DFT results

cubic Y₈N₇ [#225], compare: mixture by PBE against the same mixture → PBE energy relative to the mixture of competing phases 8 meV/atom
Pt2In3 [P-3m1], compare: mixture by PBE against the same mixture → PBE energy relative to the mixture of competing phases 17 meV/atom
tetragonal NbYSi [#129], compare: mixture by PBE against the same mixture → PBE energy relative to the mixture of competing phases -21 meV/atom